Simulation summary

According to B3LYP, In2Ni2O7 [Fd-3m, #227] has an energy of formation of -1.20 eV per atom.
At the HSE06 level, Zn8SnS8Cl4 [P-42m] shows a theoretical band gap with spin-orbit coupling of 3.08 eV.
According to PET-MAD, by classical dynamics at 300 K, Re9Al8Si10 [I4mm] (temperature: 1600) has a linear thermal expansion at 300 K in dynamics under a universal potential of 8.2 10⁻⁶/K.
According to r2SCAN+rVV10, PdTeS [P3m1] has a shear modulus of 27 GPa and a Young's modulus of 72 GPa.